Calculated properties

Ag in place of one Pd atom 3.9 Å below the Pd(100) surface was studied in rev-vdW-DF2, where its height of the silver atom over the uppermost atoms of the pristine surface equals -3.87 Å, its shift of Ag from its lattice site equals 0.01 Å, its Ag–Pd nearest-neighbour distance equals 2.78 Å, its AIM atomic charge q_Ag equals 0.12 e and its maximum host-atom displacement equals 0.05 Å.